r2SCAN with HSE06 band edges gives interstitial Zr in Zr(PO4)F (C2/c) (remark: further charges may be stable) a transition level above valence band (+4/+3) of 3.10 eV, a transition level below conduction band (+4/+3) of 3.04 eV, a transition level above valence band (+3/+2) of 3.46 eV, a transition level below conduction band (+3/+2) of 2.67 eV, a transition level above valence band (+2/+1) of 4.72 eV and a transition level below conduction band (+2/+1) of 1.41 eV. r2SCAN+rVV10 with HSE06 band edges gives N on S's site in Rb2S2 (P-62m) (site 2e at 0 0 0.32) a transition level above valence band (+1/0) of 1.16 eV and a transition level below conduction band (+1/0) of 1.52 eV. DFT-r2SCAN predicts that a statistically disordered mixed crystal of Cu2Cd0.5Fe0.5GeSe4 (I-42m, no. 121) has a volume of 22.3 Å³/atom. PBE0 predicts that a pair made of lithium substituting for zinc and fluorine in an interstitial position in ZnGaInO4 (P2/m, no. 10) (ordered alloy) (remark: Li_Zn–F_i(0) can rearrange into a lower defect; Li_Zn–F_i can rearrange into a lower defect; F_i can rearrange into a lower defect) has a binding energy (positive if they attract) (Li_Zn(0) + F_i(0) → Li_Zn–F_i(0)) of 0.64 eV. DFT-r2SCAN predicts that the (101) surface of Y3C4 (P4/mnc) (ending in YC over YC, C and YC) has a work function of 3.12 eV. DFT-HSE06 predicts that a (001) slab of CaFe2O4-type Al2MgO4 (O termination above O and Mg, from the bulk band edges) has an ionization potential of 8.42 eV. r2SCAN+rVV10 gives a (10-4) slab of ReO2F3 (P21/c, no. 14) (OF (out of ReO2F2) termination above ReOF (out of ReO2F2) and F) an outer atoms move out from slab middle (O) of -0.02 Å and an outer atoms move out from slab middle (F) of 0.01 Å. DFT-HSE06 predicts that a statistically disordered mixed crystal of Sr0.5Ca0.5SnO3 (Pnma, no. 62) has a theoretical band gap with spin-orbit coupling of 3.82 eV, a theoretical least direct gap of 4.01 eV and a theoretical gap bowing of 0.16 eV.